Compound	Space group	Case	Theory	Remark	Result
Ca2LaAlN	P2/m	substitutional Fe impurity at the Al site, substituted fraction x = 1/6	r²SCAN+rVV10	-	electronic DOS in a window of about ±0.4 eV centered on the Fermi energy 0.644 states/eV per atom; spin polarization near the Fermi level -6.57 %; net magnetic moment of the simulation cell (spin only) 0.476 μB; largest atomic spin magnetic moment 2.826 μB
ScInMn2O6	R3	substitutional Ga impurity at the In site, substituted fraction x = 1/4	HISS	doubtful	theoretical largest energy gap near the Fermi level 1.485 eV
AgMnBr3	C2/m	-	GGA-PBEsol	-	mh* (harmonic average over directions) 1.109 m_0; G_Hill 8.33 GPa; polycrystalline Young's modulus (Hill) 22.43 GPa; largest atomic spin magnetic moment 4.472 μB; Poisson's ratio (Voigt–Reuss–Hill average) 0.347; polycrystalline longitudinal elastic wave velocity vl 2.624 km s⁻¹
SrSnS2 (100) surface	Pmn21	film 4.1 angstroms in thickness	r²SCAN	doubtful: it includes the strain energy of another functional's geometry	surface energy γ 0.4 J/m²
MgTi5N6	C2/m	-	vdW-DF3-opt2	-	electronic DOS in a window of about ±0.4 eV centered on the Fermi energy 0.319 states/eV per atom
CaFe3O4	Pm-3m	-	r²SCAN	doubtful: the run may have ended in a false, metastable or unconverged electronic or spin state	theoretical E_gap 0.0 eV
fluorite-type PtAl2	Fm-3m	Mn substituting for Al, 1 in 16	HISS	-	electronic DOS in a window of about ±0.4 eV centered on the Fermi energy 0.323 states/eV per atom; spin polarization near the Fermi level 0.09 %; net magnetic moment of the simulation cell (spin only) 4.429 μB; largest atomic spin magnetic moment 4.441 μB
NaLi2LaP2	P-3m1	-	r²SCAN	-	theoretical E_gap 1.1 eV